TiAl (titanium aluminide) in P4/mmm, L1₀ lattice, pulled along [100], remaining stresses relaxed by RPBE (remark: the same calculation in r2SCAN missed its lab check; in r2SCAN an instability sets in before the peak) -> ideal tensile strength σ_ideal at the first Cauchy stress maximum 16.2 GPa
W in Im-3m, ordered alloy with Ge on 1 of 16 W sites, neutral W15Ge cell of symmetry Pm-3m, in tension along [100], other stresses relaxed by r²SCAN (remark: not checked against measurements; earlier instabilities weren't tested) -> ideal tensile strength σ_ideal at the first Cauchy stress maximum 25.6 GPa, engineering tensile strain at peak stress 15 %, Δσ_ideal/σ_ideal(pure host) -20.7 %
Ru (ruthenium) in P6₃/mmc, ordered alloy with molybdenum at a site fraction x = 1/16 on the ruthenium sublattice, electrically neutral P-6m2 cell of Ru₁₅Mo, tensile test along [0001], fully relaxed apart from the imposed strain by PBEsol (remark: not checked against measurements; earlier instabilities weren't tested; the pure host has one before its peak) -> ideal tensile strength σ_ideal at the first Cauchy stress maximum 45.9 GPa, engineering tensile strain at peak stress 11.2 %, Δσ_ideal/σ_ideal(pure host) -3.6 %
ZnO in P63mc, wurtzite structure, in tension along [2-1-13], other stresses relaxed by RPBE (remark: the same calculation in r2SCAN missed its lab check) -> ideal tensile strength σ_ideal at the first Cauchy stress maximum 17.8 GPa